Sn2OF2 in C2/m
functional: HSE06
computed band-gap energy: 3.12 eV

GaPdLi<sub>3</sub> in R3m, #160
functional: PBEsol
computed band-gap energy: 0.00 eV

RbSbO<sub>2</sub> in C2/c, #15
functional: r2SCAN+rVV10
computed band-gap energy: 2.43 eV

Sn<sub>2</sub>Cs<sub>2</sub>BrCl<sub>5</sub> in Pmc2<sub>1</sub>, #26
functional: HSE06
computed band-gap energy: 2.88 eV

Y<sub>2</sub>BaTe<sub>4</sub> in Pnma, #62
functional: HSE06
computed band-gap energy: 1.42 eV

Li2HgSeI2 in Cmc21
functional: G0W0 with spin-orbit coupling
computed band-gap energy: 4.53 eV

CaAsN in Pnma, #62
functional: r2SCAN
computed band-gap energy: 0.00 eV

half-Heusler CoTiAs, start: r²SCAN
functional: GW (G0W0 from r2SCAN)
computed band-gap energy: 1.61 eV